- VPS4 (C2/m): r2SCAN+rVV10 minimum phosphorus–sulfur bond distance d_min 2.03 Å, minimum vanadium–sulfur bond distance d_min 2.39 Å
- CaAgScF6 (P42nm): r2SCAN minimum scandium–fluorine bond distance d_min 2.02 Å, minimum calcium–fluorine bond distance d_min 2.24 Å, minimum silver–fluorine bond distance d_min 2.37 Å
- SrCa(O2)2 (C2/m): r2SCAN NN O–O separation 1.48 Å, minimum calcium–oxygen bond distance d_min 2.34 Å, minimum strontium–oxygen bond distance d_min 2.50 Å
- Sr3CoScO6 (R-3c): r2SCAN+U minimum cobalt–oxygen bond distance d_min 1.96 Å, minimum scandium–oxygen bond distance d_min 2.13 Å, minimum strontium–oxygen bond distance d_min 2.50 Å
- BaYbSi₄N₇ (P6₃mc): r2SCAN minimum silicon–nitrogen bond distance d_min 1.71 Å, minimum ytterbium–nitrogen bond distance d_min 2.29 Å, minimum barium–nitrogen bond distance d_min 2.98 Å
- Cu3CrSe4 (P-43m): r2SCAN minimum chromium–selenium bond distance d_min 2.34 Å, minimum copper–selenium bond distance d_min 2.40 Å
- Sn₃(P₂O₇)₂ (P2₁/c): r2SCAN minimum phosphorus–oxygen bond distance d_min 1.50 Å, minimum tin–oxygen bond distance d_min 2.01 Å
- BaCuF₆ (R3̄m): r2SCAN minimum copper–fluorine bond distance d_min 1.82 Å, minimum barium–fluorine bond distance d_min 2.80 Å
- LiAlAs2O7 (C2): r2SCAN minimum arsenic–oxygen bond distance d_min 1.65 Å, minimum aluminum–oxygen bond distance d_min 1.85 Å, minimum lithium–oxygen bond distance d_min 2.01 Å
- CsMn₂P₂ (I4/mmm): r2SCAN minimum manganese–phosphorus bond distance d_min 2.38 Å, minimum cesium–phosphorus bond distance d_min 3.77 Å
- CrAsSe₄ (C2/m): r2SCAN+rVV10 minimum chromium–selenium bond distance d_min 2.50 Å, minimum arsenic–selenium bond distance d_min 2.55 Å
- NaInSe₂ (R3̄m): r2SCAN minimum indium–selenium bond distance d_min 2.78 Å, minimum sodium–selenium bond distance d_min 3.01 Å
- ordered Mg₀.₅Zn₀.₅Se (R3m): r2SCAN+rVV10 minimum zinc–selenium bond distance d_min 2.44 Å, minimum magnesium–selenium bond distance d_min 2.53 Å
- Bi₅Nb₃O₁₅ (Pnc2): r2SCAN+rVV10 minimum niobium–oxygen bond distance d_min 1.77 Å, minimum bismuth–oxygen bond distance d_min 2.11 Å
- Sr₆Y₂Al₄O₁₅ (C2): r2SCAN minimum aluminum–oxygen bond distance d_min 1.73 Å, minimum yttrium–oxygen bond distance d_min 2.21 Å, minimum strontium–oxygen bond distance d_min 2.36 Å
- SrFe₂OS₂ (Pmmn): r2SCAN minimum iron–oxygen bond distance d_min 1.87 Å, minimum iron–sulfur bond distance d_min 2.30 Å, minimum strontium–oxygen bond distance d_min 2.49 Å
- Sr₃Cu₂Zn₂As₄ (P3̄m1): r2SCAN minimum copper–arsenic bond distance d_min 2.45 Å, minimum zinc–arsenic bond distance d_min 2.55 Å, minimum strontium–arsenic bond distance d_min 3.14 Å
- Mg2Al17 (R-3m): r2SCAN NN Al–Al separation 2.66 Å, minimum magnesium–aluminum bond distance d_min 3.06 Å
- Sr₂TiO(AsO₄)₂ (Cc): r2SCAN minimum arsenic–oxygen bond distance d_min 1.66 Å, minimum titanium–oxygen bond distance d_min 1.73 Å, minimum strontium–oxygen bond distance d_min 2.55 Å
- Pb₂WO₅ (C2/m): r2SCAN minimum tungsten–oxygen bond distance d_min 1.77 Å, minimum lead–oxygen bond distance d_min 2.31 Å
- ordered Mg₀.₄Cd₀.₆Se (I4̄m2): r2SCAN+rVV10 minimum magnesium–selenium bond distance d_min 2.57 Å, minimum cadmium–selenium bond distance d_min 2.64 Å
- ZrCuSiAs (P4/nmm): r2SCAN minimum copper–arsenic bond distance d_min 2.50 Å, NN Si–Si separation 2.58 Å, minimum zirconium–arsenic bond distance d_min 2.77 Å
- SmRu₂CP (Cmcm): r2SCAN minimum ruthenium–carbon bond distance d_min 1.86 Å, minimum ruthenium–phosphorus bond distance d_min 2.43 Å, minimum samarium–carbon bond distance d_min 2.66 Å
- Cr₃Se₃S (Cm): r2SCAN minimum chromium–sulfur bond distance d_min 2.40 Å, minimum chromium–selenium bond distance d_min 2.49 Å
- Sb₄As₂Se₃ (C2/m): r2SCAN+rVV10 minimum antimony–arsenic bond distance d_min 2.71 Å, minimum antimony–selenium bond distance d_min 2.74 Å
- Na₃BO₃ (P2₁/c): r2SCAN minimum boron–oxygen bond distance d_min 1.39 Å, minimum sodium–oxygen bond distance d_min 2.26 Å
- SrSn₃O₄ (P6̄2c): r2SCAN minimum tin–oxygen bond distance d_min 2.07 Å, minimum strontium–oxygen bond distance d_min 2.76 Å
- double perovskite Ba₂YbRuO₆: r2SCAN minimum ruthenium–oxygen bond distance d_min 1.96 Å, minimum ytterbium–oxygen bond distance d_min 2.19 Å, minimum barium–oxygen bond distance d_min 2.93 Å
- Sr2Mn2O5 (Pbam): r2SCAN+U minimum manganese–oxygen bond distance d_min 1.88 Å, minimum strontium–oxygen bond distance d_min 2.58 Å
- PdIn6Ga2O8 (Fm-3m): r2SCAN minimum gallium–oxygen bond distance d_min 1.89 Å, minimum indium–oxygen bond distance d_min 2.27 Å, minimum palladium–indium bond distance d_min 2.53 Å
- YAgSe₂ (P2₁2₁2₁): r2SCAN minimum silver–selenium bond distance d_min 2.71 Å, minimum yttrium–selenium bond distance d_min 2.86 Å
- CuNi2O4 (Fd-3m): r2SCAN+U minimum copper–oxygen bond distance d_min 1.91 Å, minimum nickel–oxygen bond distance d_min 1.96 Å